Computed values

Task: estimate the r2SCAN meta-GGA result for monoclinic Y₃In₂Al₂ [C2/m, No. 12].
Answer: bandwidth of hyperbolic dispersion 0.00 eV and avg. Im ε_inter for λ from 800 to 2500 nm 37

Task: estimate the r2SCAN meta-GGA result for rhombohedral LaPt₄GaAl₂ [R-3m, No. 166].
Answer: bandwidth of hyperbolic dispersion 0.10 eV and avg. Im ε_inter for λ from 800 to 2500 nm 38

Q: What does r2SCAN meta-GGA give for orthorhombic Mo₁₂PtGe₃ [Pmmm, No. 47]?
A: The bandwidth of hyperbolic dispersion is 0.00 eV and the avg. Im ε_inter for λ from 800 to 2500 nm is 57.

Q: What does r2SCAN meta-GGA give for YAu4GaAl2 [R-3m]?
A: The bandwidth of hyperbolic dispersion is 0.00 eV and the avg. Im ε_inter for λ from 800 to 2500 nm is 40.

Task: estimate the r2SCAN meta-GGA result for monoclinic La₃CoC₄ [C2/m, No. 12].
Answer: bandwidth of hyperbolic dispersion 0.00 eV and avg. Im ε_inter for λ from 800 to 2500 nm 34

Task: estimate the r2SCAN meta-GGA result for monoclinic Mg₈Pt₂Cu [C2/m, No. 12].
Answer: bandwidth of hyperbolic dispersion 0.00 eV and avg. Im ε_inter for λ from 800 to 2500 nm 42

Q: What does r2SCAN meta-GGA give for tetragonal Au₂MnSn [P4/mmm, No. 123]?
A: The bandwidth of hyperbolic dispersion is 0.00 eV and the avg. Im ε_inter for λ from 800 to 2500 nm is 45.

Task: estimate the r2SCAN meta-GGA result for orthorhombic Ba₂AgGa₃ [Fmmm, No. 69].
Answer: bandwidth of hyperbolic dispersion 0.00 eV and avg. Im ε_inter for λ from 800 to 2500 nm 27

Task: estimate the r2SCAN meta-GGA result for monoclinic La₄RuAg₂ [C2/m, No. 12].
Answer: bandwidth of hyperbolic dispersion 0.00 eV and avg. Im ε_inter for λ from 800 to 2500 nm 36

Q: What does r2SCAN meta-GGA give for orthorhombic CaMg₃ [Cmcm, No. 63]?
A: The bandwidth of hyperbolic dispersion is 0.00 eV and the avg. Im ε_inter for λ from 800 to 2500 nm is 42.

Task: estimate the r2SCAN meta-GGA result for orthorhombic La₂AgAu [Pmn2₁, No. 31].
Answer: bandwidth of hyperbolic dispersion 0.00 eV and avg. Im ε_inter for λ from 800 to 2500 nm 44

Q: What does r2SCAN meta-GGA give for Ca3ZnIn2 [Cmmm]?
A: The bandwidth of hyperbolic dispersion is 0.00 eV and the avg. Im ε_inter for λ from 800 to 2500 nm is 12.

Q: What does r2SCAN meta-GGA give for hexagonal ZnZr₄N₂S [P-6m2, No. 187]?
A: The bandwidth of hyperbolic dispersion is 0.00 eV and the avg. Im ε_inter for λ from 800 to 2500 nm is 44.

Task: estimate the r2SCAN meta-GGA result for orthorhombic NiAu₅Zn₆ [Immm, No. 71].
Answer: bandwidth of hyperbolic dispersion 0.00 eV and avg. Im ε_inter for λ from 800 to 2500 nm 21

Task: estimate the r2SCAN meta-GGA result for trigonal Sc₂Au₃Zn [P-3m1, No. 164].
Answer: bandwidth of hyperbolic dispersion 0.00 eV and avg. Im ε_inter for λ from 800 to 2500 nm 44

Q: What does r2SCAN meta-GGA give for rhombohedral Ca₂Pt₃As [R-3m, No. 166]?
A: The bandwidth of hyperbolic dispersion is 0.00 eV and the avg. Im ε_inter for λ from 800 to 2500 nm is 47.

Q: What does r2SCAN meta-GGA give for Ba2Zn3Al [Fmmm]?
A: The bandwidth of hyperbolic dispersion is 0.00 eV and the avg. Im ε_inter for λ from 800 to 2500 nm is 32.

Q: What does r2SCAN meta-GGA give for monoclinic Nd₂Ni₅B₄ [C2/m, No. 12]?
A: The bandwidth of hyperbolic dispersion is 0.00 eV and the avg. Im ε_inter for λ from 800 to 2500 nm is 34.

Q: What does r2SCAN meta-GGA give for tetragonal BaNiIn₃ [I4mm, No. 107]?
A: The bandwidth of hyperbolic dispersion is 0.00 eV and the avg. Im ε_inter for λ from 800 to 2500 nm is 30.

Q: What does r2SCAN meta-GGA give for orthorhombic SrAu₂Sn [Pnma, No. 62]?
A: The bandwidth of hyperbolic dispersion is 0.00 eV and the avg. Im ε_inter for λ from 800 to 2500 nm is 32.

Task: estimate the r2SCAN meta-GGA result for hexagonal Zr₅Sb₄ [P6₃/mcm, No. 193].
Answer: bandwidth of hyperbolic dispersion 0.00 eV and avg. Im ε_inter for λ from 800 to 2500 nm 42

Q: What does r2SCAN meta-GGA give for tetragonal CaPt₂Ga₂ [P4/nmm, No. 129]?
A: The bandwidth of hyperbolic dispersion is 0.00 eV and the avg. Im ε_inter for λ from 800 to 2500 nm is 50.

Task: estimate the r2SCAN meta-GGA result for tetragonal La₂Pt₄Ge₃As [P-4m2, No. 115].
Answer: bandwidth of hyperbolic dispersion 0.00 eV and avg. Im ε_inter for λ from 800 to 2500 nm 29

Task: estimate the r2SCAN meta-GGA result for rhombohedral LaPd₄In₂Sn [R-3m, No. 166].
Answer: bandwidth of hyperbolic dispersion 0.00 eV and avg. Im ε_inter for λ from 800 to 2500 nm 32